DFT results

Compound & Space group & Functional & CBM effective mass [m_e] \\
\hline
K2HgGeSe4 & I-42m & HISS & 0.43 \\
ordered Ba1.5Sr0.5HfSe4 & Pm & GGA-PBEsol & 0.60 \\
CsZnInCl6 & P312 & r²SCAN & 0.79 \\
CrGaS3 & Cmc21 & r2SCAN+rVV10 & 0.97 \\